Formula	Space group	System	Theory	Remark	Ordinary R_H at 295 K (low-field limit, negative if electron-like) [×10⁻¹⁰ m³/C]
YMgCu4	F-43m	r2SCAN structure	HSE06 + Boltzmann transport with a constant relaxation time	the same calculation in r2SCAN missed its lab check on Hall coefficients for a constant mean free path	-1.37